Simulation summary

When N3PTi (Pmc21, orthorhombic) is calculated with r2SCAN, for one domain at 0 K, the size of the longitudinal piezoelectric coefficient d along c is 4.9 pC/N.